Simulation summary

Q: What does LDA give for ordered Al₂S₂Te₀.₅Se₀.₅ [Cm, No. 8] (remark: doubtful: it includes the strain energy of another functional's geometry)?
A: The formation energy referenced to the C2/m phases of Al₂S₂Se and Al₂S₂Te is 6.381 meV per atom.